First-principles data

Crystal	Case	Method	Remark	Cross section at the 1st of 2 maxima in the O K-edge NEXAFS spectrum [Mb]	Cross section at the 2nd of 2 maxima in the O K-edge NEXAFS [Mb]
a-InGaZnO4 cooled at a rate of 3 × 10¹² K/s	O atom (of a hydroxyl; neighbours Ga at 1.94 Å (which has 5 O), In at 2.29 Å (6 O), In at 2.62 Å (6 O); H at 0.972 Å; 0.97 Å from the defect) at interstitial H (charge +1; as a hydroxyl; nearest metals Ga at 2.5 Å, In at 2.7 Å, Ga at 2.9 Å, In at 3.1 Å and Zn at 3.1 Å), broadened by 1 eV, energy scale aligned to the experimental peak of ZnO	r²SCAN with a full core hole	not checked against measurements; a learned potential made the glass	1.47	1.23